When Ag2MnOF4 in Cmcm is calculated with PBE+U, the lattice constant a is 4.306 Å, the lattice constant b is 11.27 Å and the lattice constant c is 10.73 Å. When SnSTe in P2_1/m is calculated with PBE+D3(BJ), the lattice constant a is 6.098 Å, the lattice constant b is 3.873 Å, the lattice constant c is 6.741 Å, the density is 5.811 g/cm³, the mean distance to the nearest neighbour is 2.718 Å and the β of the conventional cell is 92.33 °. When a freestanding sheet of ordered NbMoS2.5Se1.5 is calculated with PBE, the lattice constant a is 3.327 Å, the lattice constant b is 11.51 Å, the mean distance to the nearest neighbour is 2.463 Å, the height between the outermost atoms is 3.472 Å, the shortest distance from Mo to its first shell of neighbours is 2.414 Å and the longest distance from Mo to its first shell of neighbours is 2.569 Å. We ran r2SCAN on PtAg3 in Pm-3m and found that its lattice constant a is 4.055 Å, its density is 12.91 g/cm³, its mean distance to the nearest neighbour is 2.868 Å, its shortest distance from Ag to its first shell of neighbours is 2.868 Å and its longest distance from Ag to its first shell of neighbours is 2.868 Å.